DFT results

Calculations on chalcopyrite LiInTe2 [I-42d] with r²SCAN+rVV10 yield an In quadrupolar coupling constant CQ (absolute value) of 6.93 MHz, a highest In NQR frequency of 1.15 MHz, a tellurium electric field gradient (Vzz) of -36.9 ×10²¹ V/m² and a Te quadrupolar asymmetry parameter ηQ of 0.66.

With r²SCAN, we obtain for SrSbF₅ [Pbcm] a Sb quadrupolar coupling constant CQ (absolute value) of 417 MHz and a highest Sb NQR frequency of 124 MHz.

With r²SCAN, we obtain for Zn₂RuHf₃ [P4/mmm] a Zn quadrupolar coupling constant CQ (absolute value) of 3.96 MHz and a highest Zn NQR frequency of 1.19 MHz.

Calculations on VCrB4 [Immm] with r²SCAN yield a Cr quadrupolar coupling constant CQ (absolute value) of 8.38 MHz, a highest Cr NQR frequency of 4.29 MHz, a boron electric field gradient (Vzz) of 0.54 ×10²¹ V/m², a B quadrupolar asymmetry parameter ηQ of 0.05, a B quadrupolar coupling constant CQ (absolute value) of 0.533 MHz and a highest B NQR frequency of 0.267 MHz.

With r²SCAN, we obtain for AgMgBaGe₂ [I4̄m2] a Mg quadrupolar coupling constant CQ (absolute value) of 3.28 MHz, a highest Mg NQR frequency of 0.983 MHz, a silver electric field gradient (Vzz) of -2.09 ×10²¹ V/m², an Ag quadrupolar asymmetry parameter ηQ of 0.00, a germanium electric field gradient (Vzz) of -7.86 ×10²¹ V/m² and a Ge quadrupolar asymmetry parameter ηQ of 0.79.

With r²SCAN, we obtain for ZrMgSc₁₄ [Amm2] a Zr quadrupolar coupling constant CQ (absolute value) of 10.1 MHz and a highest Zr NQR frequency of 2.77 MHz.

Calculations on MoCoB3 [Cmcm] with r²SCAN yield a Co quadrupolar coupling constant CQ (absolute value) of 34.0 MHz and a highest Co NQR frequency of 7.28 MHz.

Calculations on EuCs₂I₂Cl₂ [I4/mmm] with r²SCAN+rVV10 yield a Eu quadrupolar coupling constant CQ (absolute value) of 124 MHz, a highest Eu NQR frequency of 37.2 MHz, an iodine electric field gradient (Vzz) of 4.09 ×10²¹ V/m², an I quadrupolar asymmetry parameter ηQ of 0.00, an I quadrupolar coupling constant CQ (absolute value) of 68.1 MHz and a highest I NQR frequency of 20.4 MHz.

Calculations on C₂₂H₂₈I₂N₄Ni [P1̄] with r²SCAN+rVV10 yield an I quadrupolar coupling constant CQ (absolute value) of 878 MHz and a highest I NQR frequency of 260 MHz.

With r²SCAN, we obtain for LaPtAl [Pbcm] an Al quadrupolar coupling constant CQ (absolute value) of 8.23 MHz and a highest Al NQR frequency of 2.47 MHz.

Calculations on V₂TiSi₆ [C222] with r²SCAN yield a V quadrupolar coupling constant CQ (absolute value) of 2.20 MHz and a highest V NQR frequency of 0.425 MHz.

Calculations on Sc2Mg3Zr2 [Cmmm] with r²SCAN yield a Zr quadrupolar coupling constant CQ (absolute value) of 16.4 MHz and a highest Zr NQR frequency of 4.77 MHz.